Calculated properties

C1 Hf1 N2 Ti2(010) [Imm2], t_film = 4.3 Å
functional: r2SCAN
work function: 2.62 eV

B6 Ca1 [Pm-3m]
functional: r2SCAN
lattice constant a: 4.140 Å
density: 2.456 g/cm³
mean distance to the nearest neighbour: 1.868 Å
shortest distance between two atoms: 1.672 Å
expt.: a = 4.144 Å (B6 Ca1 type), density 2.49 g/cm³ (cubic)

ordered Cd0.5Zn0.5O(11-20) [P3m1], t_film = 10.1 Å
functional: PBEsol+D3(BJ)
calculated band gap: 0.65 eV

Cd4 Mg2 S3 Se3 [P-3m1]
functional: PBE+D3(BJ)
remark: doubtful
density of states within about 0.4 eV of the Fermi level: 0.079 states/eV per atom